According to PBE+D3(BJ), HfMoS4 [P-6m2] (-1.5% biaxial strain in the (0001) plane) has an energy relative to the unstrained cell of 6.863 meV/atom and a mean in-plane stress, positive in tension of -3.746 GPa.